Calculated properties

With DFT (PBE), we obtain for the (0001) surface of Sn5Ni3Rb (space group P6/mmm) (no spin) an E_vac − EF of 1.6 eV.
Calculations on the (110) surface of BeAu (space group Pm-3m) with DFT (PBE) yield an E_vac − EF of 5.0 eV.
Calculations on the (110) surface of NiLa2C2 (space group I4/mmm) with r2SCAN meta-GGA yield an E_vac − EF of 3.0 eV.
Calculations on the (10-12) surface of BaAuBi (space group P63/mmc) with r²SCAN+rVV10 yield an E_vac − EF of 3.4 eV.
Calculations on the (001) surface of Ru2ThSi2 (space group I4/mmm) (another cut) with r2SCAN meta-GGA yield an E_vac − EF of 2.4 eV.
Calculations on the (110) surface of Ga4In3Pd3 (space group Im-3m) with r²SCAN+rVV10 yield an E_vac − EF of 4.2 eV.
With r2SCAN meta-GGA, we obtain for the (111) surface of HgPtBa (space group P4/nmm) an E_vac − EF of 3.0 eV.
With r2SCAN meta-GGA, we obtain for the (10-1) surface of Pd2BaRaP2 (space group P21) an E_vac − EF of 1.9 eV.
With r²SCAN+rVV10, we obtain for the (001) surface of AuHf2 (space group I4/mmm) an E_vac − EF of 4.6 eV.
With DFT (PBE), we obtain for the (010) surface of AuCa3 (space group Pnma) an E_vac − EF of 2.7 eV.
Calculations on the (110) surface of CoFePr2Si6 (space group Amm2) (no spin) with r2SCAN meta-GGA yield an E_vac − EF of 4.0 eV.
Calculations on the (111) surface of Sc2OsZn (space group Fm-3m) with r²SCAN+rVV10 yield an E_vac − EF of 3.4 eV.